Calculated properties

Calculations on Ca2 P1 (space group Fm-3m) with r²SCAN+rVV10 yield a mean imaginary part of the interband dielectric function from 800 to 2500 nm of 0.35.

Calculations on Cu1 Ga1 Nb1 (space group P2_1/m) with DFT-r2SCAN yield a mean imaginary part of the interband dielectric function from 800 to 2500 nm of 33.

Calculations on As1 Bi2 Rh3 (space group Cmc2_1) with DFT-r2SCAN yield a mean imaginary part of the interband dielectric function from 800 to 2500 nm of 40.

Calculations on Cu4 Pd1 (space group P4_2/m) with DFT-r2SCAN yield a mean imaginary part of the interband dielectric function from 800 to 2500 nm of 23.

Calculations on Ca2PtP2 (space group C2/m) with DFT-r2SCAN yield a mean imaginary part of the interband dielectric function from 800 to 2500 nm of 8.0.

Calculations on Sc2FePtC (space group P4/mmm) with DFT-r2SCAN yield a mean imaginary part of the interband dielectric function from 800 to 2500 nm of 25.

Calculations on Y2CoIn (space group P4/mmm) with DFT-r2SCAN yield a mean imaginary part of the interband dielectric function from 800 to 2500 nm of 18.

With DFT-r2SCAN, we obtain for Ga1 In2 Y2 (space group C2/m) a mean imaginary part of the interband dielectric function from 800 to 2500 nm of 29.

With DFT-r2SCAN, we obtain for AcPtSn2 (space group Cmcm) a mean imaginary part of the interband dielectric function from 800 to 2500 nm of 26.

Calculations on Co2 Ta1 Ti1 (space group P4/mmm) with DFT-r2SCAN yield a mean imaginary part of the interband dielectric function from 800 to 2500 nm of 25.

With DFT-r2SCAN, we obtain for Cr4GeSiC2 (space group P-6m2) a mean imaginary part of the interband dielectric function from 800 to 2500 nm of 37.

Calculations on Al1 Ba2 Ge3 Mg4 (space group P-4m2) with DFT-r2SCAN yield a mean imaginary part of the interband dielectric function from 800 to 2500 nm of 11.